First-principles data

amorphous Al2O3 with 7.2 OH per nm², Mo(CO)6 adsorbed on a full inhibitor layer of butylamine (bound by BuNH2 + OH* → C4H10N* + H2O; 3.6 per nm²), 1.11 nm² cell
functional: r2SCAN+rVV10
remark: one patch of a glass that a learned potential made; the slab has a lower form
shortest distance from the molecule's O to an inhibitor's H: 2.35 Å
height of the precursor's Mo above the undisturbed layer's top heavy atom: -0.6 Å
net Bader charge of the adsorbed molecule: -0.05 e

CF$_4$ on a distorted clean cubic TaN(100) surface, coverage 0.65 per nm², reacted: split into CF2 (on Ta) and 2 × F (on Ta), 2 C-F bonds opened
functional: r2SCAN+rVV10
remark: this method missed its lab check; the thin slab distorts; the surface is metastable, as it has a lower form; other products may be lower
reactive adsorption energy from the gas (negative if exothermic): -4.44 eV

the gas-phase dissociation Mo(NtBu)2Br⁻ → Mo(NtBu)Br + NtBu⁻
functional: ωB97M-V//ωB97X-D3(BJ)
remark: not checked against measurements
dissociation energy at 0 K: 5.81 eV

reaction iPr-amd* → CH3CH(CH2)NC(CH3)NCH(CH3)CH3* + H* on Co(0001), iPr-amd: N,N'-diisopropylacetamidinate
functional: harmonic transition-state theory on rev-vdW-DF2
remark: this method missed its lab check on barriers
log10 of the forward rate constant in s⁻¹ (200 °C): 5.5
log10 of the forward rate constant in s⁻¹ (300 °C): 6.6
log10 of the forward rate constant in s⁻¹ (400 °C): 7.4
log10 of the backward rate constant in s⁻¹ (300 °C, per site at unit coverages): 4.7

gas-phase silyl group transfer between MoOCl$_3$ and SiH$_4$ producing MoO(SiH$_3$)Cl$_2$ and HCl
functional: transition-state theory with Eckart tunneling on r2SCAN-D4//ωB97X-D3(BJ)
remark: not checked against measurements
log10 of the rate constant in cm³ molecule⁻¹ s⁻¹ (100 °C, high-pressure limit): -27.6
log10 of the rate constant in cm³ molecule⁻¹ s⁻¹ (200 °C, high-pressure limit): -24.5
log10 of the rate constant in cm³ molecule⁻¹ s⁻¹ (300 °C, high-pressure limit): -22.5
log10 of the rate constant in cm³ molecule⁻¹ s⁻¹ (400 °C, high-pressure limit): -21.0

CHNH$_2$ on the mixed silicon/titanium-terminated Ti$_5$Si$_3$ (0001) surface
functional: r2SCAN+rVV10//rev-vdW-DF2
remark: the same calculation in rev-vdW-DF2 missed its lab check; run without spin, with rev-vdW-DF2's change with spin added; the program warned about an electronic state
formation energy (against CH4(g), NH3(g) and H2(g)): -0.14 eV

exchange reaction H$_3$PO$_4$ + [VO$_2$(OH)$_2$]⁻ ⇌ H$_2$O + [VO$_2$(H$_2$PO$_4$)(OH)]⁻ in aq. solution, ligand, in any protonation state: phosphate
functional: PBE0-D3(BJ)/SMD//B3LYP-D4 with no outer waters
remark: not checked against measurements, and ωB97M-V/SMD's mean absolute error on binding constants is 8.1 log units
log10 of the equilibrium constant at 25 °C: 4.7

α-cristobalite SiO$_2$(101) with 4.9 single Si-OH groups per nm², reaction Y-O-H* + HfCl4 → Y-O-HfCl3* + HCl (next cycle's ligand exchange; following O-H* + YCp3 → O-Y(C5H5)2* + CpH and then O-Y(C5H5)2* + H2O → O-Y(C5H5)(OH)* + CpH and then O-Y(C5H5)(OH)* + H2O → O-Y(OH)2* + CpH; the grafted Y is bonded to three O and one OH of the surface), 1.63 nm² supercell
functional: RPBE//r2SCAN+rVV10
remark: r2SCAN+rVV10 missed its lab check on barriers; a surface group had already gained or lost an atom, unlike in the equation; no saddle was found; the starting fragment isn't quite the equation's
activation barrier (from the adsorbed state): 1.23 eV

zinc segregated at the Mo(001)∥TiN(001) coincidence interface, solute replacing the most compressed Mo atom, one per 0.79 nm², 8:9 surface-cell coincidence, 45° rotation, strain on TiN -0.7% and -0.7%
functional: r²SCAN
remark: not checked against measurements; an idealized interface, with no sites tried inside the TiN
segregation energy from a substitutional site in bulk Mo (negative if bound): -0.16 eV

gas-phase reaction CH3CH(CH3)NCHCHNH → CH3CHNCHCHNH + CH3
functional: a collision-limit estimate on r2SCAN-D4//PBE0-D3(BJ) with Lindemann falloff
remark: not checked against measurements
log10 of an upper bound on the rate constant in s⁻¹ (300 °C, in 100 Pa of N2): -3.8

cubic Y$_2$O$_3$, copper on the yttrium site, Wyckoff 8a site, 6-fold coordinated by O, mean neighbour distance 2.28 Å
functional: HSE
distance from the Cu atom to its nearest neighbour, O (charge +2): 1.91 Å
displacement of the Cu atom from the lattice site (charge +2): 0.00 Å
distance from the Cu atom to its nearest neighbour, O (charge +1): 2.01 Å
displacement of the Cu atom from the lattice site (charge +1): 0.13 Å
distance from the Cu atom to its nearest neighbour, O (charge 0): 2.13 Å
displacement of the Cu atom from the lattice site (charge 0): 0.00 Å

gas-phase reaction Si(NMe2)3(NEt2) → Si(NMe2)3 + NEt2
functional: PBE0-D3(BJ)
remark: not checked against measurements
bond dissociation enthalpy at 298 K: 385.6 kJ/mol
reaction entropy at 298 K and 1 bar: 228 J/(mol K)

Ir(cyclo[CCHCHCHCH])(C2H4)2 adsorbed on Ir(211)
functional: optB88-vdW//rev-vdW-DF2
remark: the same calculation in rev-vdW-DF2 missed its lab check
formation energy (against Ir(s), CH4(g) and H2(g)): 6.10 eV

Y-substituted ZnO (P63mc, Zn-site dopant fraction 2.78%, dopant concentration 1.2×10²¹ cm⁻³), periodic neutral impurities, r2SCAN lattice of the undoped host, spin-orbit coupling neglected
functional: r²SCAN
remark: not checked against measurements
band velocity relative to the undoped band's (corrected for the array's band folding, at the Fermi surface): 1
spectral weight kept by the unfolded band (at the Fermi surface): 97 %
share of the band on Y (at the Fermi surface): 1.4 %
share of the band on the replaced atom before doping (at the Fermi surface): 1.2 %

hydroxylated hexagonal La$_2$O$_3$(0001) (10.0 OH nm⁻²), reaction O-H* + HfCl4 → O-HfCl3* + HCl (first ligand exchange), 1.20 nm² supercell
functional: r2SCAN+rVV10
remark: not checked against measurements; other bonds change too
adsorption energy before reaction (negative if bound): -3.93 eV
reaction energy (from the separated reactants to the separated products): -2.16 eV
reaction energy (from the separated reactants to the adsorbed products, before desorption): -2.95 eV
desorption energy of the gaseous product: 0.79 eV

the gas-phase abstraction NiCl2 + CH3 → NiCl + CH3Cl
functional: PBE0-D3(BJ)//ωB97X-D3(BJ)
remark: the same calculation in ωB97M-V missed its lab check on transition metals' reaction enthalpies
reaction enthalpy at 298 K: 9.2 kJ/mol